Computed values

tetragonal hafnium orthosilicate (space group I4_1/amd, No. 141), pair made of O-site F and Hf-site La, charge -1, spin 1/2, about Cs symmetry, nucleus: O with 1 Si at 1.65 Å and 2 Hf at 2.08 to 2.27 Å, 1.65 Å from the atom with the most spin, mean of 2 alike; r²SCAN on HSE06 geometries (remark: this charge is never the stable one; in a test radical the isotropic part was over 25% off the all-electron value); isotropic ¹⁷O hyperfine coupling a: -58.5 MHz; axial ¹⁷O hyperfine coupling b (A∥ = a + 2b): -8.17 MHz
ferroelectric orthorhombic hafnia, pair made of Hf-site Al and O-site N, charge -1, spin 1/2, on the O site with 3 Hf at a mean 2.10 Å, about C1 symmetry, nucleus: O with 3 Hf at 2.04 to 2.14 Å, 2.88 Å from the atom with the most spin; PBEsol on HSE06 geometries (remark: the electron may be partly the host's own); isotropic ¹⁷O hyperfine coupling a: -7.13 MHz; axial ¹⁷O hyperfine coupling b (A∥ = a + 2b): -3.77 MHz; quadrupole coupling eQVzz/h of ¹⁷O: 1.70 MHz; net spin on the atom (in its Voronoi cell): 0.023 electrons
bixbyite In2O3 (space group Ia-3), N on O's site next to N on O's site, charge +2, spin 1, about C2 symmetry, nucleus: O with 4 In at 2.16 to 2.23 Å, 2.83 Å from the atom with the most spin, mean of 2 alike; DD-PBE0 on HSE06 geometries; isotropic ¹⁷O hyperfine coupling a: -6.45 MHz; axial ¹⁷O hyperfine coupling b (A∥ = a + 2b): -1.52 MHz; quadrupole coupling eQVzz/h of ¹⁷O: 1.09 MHz; net spin on the atom (in its Voronoi cell): 0.026 electrons
monoclinic zirconium dioxide (space group P2_1/c, No. 14), pair made of O-site C and Zr-site Y, charge 0, spin 1/2, on the O site with 3 Zr at a mean 2.09 Å, about C1 symmetry, nucleus: O with 3 Zr at 2.07 to 2.10 Å, 2.77 Å from the atom with the most spin; PBEsol on HSE06 geometries; isotropic ¹⁷O hyperfine coupling a: -11.0 MHz; axial ¹⁷O hyperfine coupling b (A∥ = a + 2b): -4.65 MHz; quadrupole coupling eQVzz/h of ¹⁷O: -0.68 MHz; net spin on the atom (in its Voronoi cell): 0.033 electrons
wurtzite zinc(II) oxide (space group P6_3mc, No. 186), pair made of O-site S and the Zn vacancy, charge +1, spin 1/2, about C1 symmetry, nucleus: O with 4 Zn at 1.93 to 2.01 Å, 3.7 Å from the atom with the most spin; PBEsol on HSE06 geometries; isotropic ¹⁷O hyperfine coupling a: -6.64 MHz; axial ¹⁷O hyperfine coupling b (A∥ = a + 2b): -4.27 MHz; quadrupole coupling eQVzz/h of ¹⁷O: -0.88 MHz; net spin on the atom (in its Voronoi cell): 0.027 electrons
α-aluminum oxide (space group R-3c, No. 167), Al-site Cd, charge +1, spin 1, about C3 symmetry, nucleus: O with 3 Al at 1.88 to 2.01 Å and 1 Cd at 2.15 Å, with the most spin, mean of 3 alike; DFT-HSE06; isotropic ¹⁷O hyperfine coupling a: -16.1 MHz; axial ¹⁷O hyperfine coupling b (A∥ = a + 2b): -23.8 MHz; quadrupole coupling eQVzz/h of ¹⁷O: -4.64 MHz; field-gradient asymmetry η: 0.63; net spin on the atom (in its Voronoi cell): 0.278 electrons; net s spin on the atom (in its PAW sphere): 0.006 electrons
monoclinic gallium(III) oxide, Ga-site Pb, charge 0, spin 1/2, on the Ga site with 6 O at a mean 2.00 Å, about Cs symmetry, nucleus: O with 3 Ga at 1.87 to 2.07 Å and 1 Pb at 2.28 Å, 2.28 Å from the atom with the most spin; PBEsol on HSE06 geometries (remark: this charge is never the stable one); isotropic ¹⁷O hyperfine coupling a: -48.8 MHz; axial ¹⁷O hyperfine coupling b (A∥ = a + 2b): -12.8 MHz; quadrupole coupling eQVzz/h of ¹⁷O: -2.51 MHz; net spin on the atom (in its Voronoi cell): 0.083 electrons
cubic magnesia (space group Fm-3m, No. 225), pair made of Mg-site Ti and H in an interstitial position, charge 0, spin 1/2, about Cs symmetry, nucleus: O with 1 H at 2.01 Å, 5 Mg at 2.01 to 2.26 Å and 1 Ti at 2.15 Å, 2.15 Å from the atom with the most spin, mean of 2 alike; DD-PBE0 on HSE06 geometries; isotropic ¹⁷O hyperfine coupling a: 4.79 MHz; axial ¹⁷O hyperfine coupling b (A∥ = a + 2b): -2.84 MHz; quadrupole coupling eQVzz/h of ¹⁷O: 1.75 MHz; net spin on the atom (in its Voronoi cell): 0.011 electrons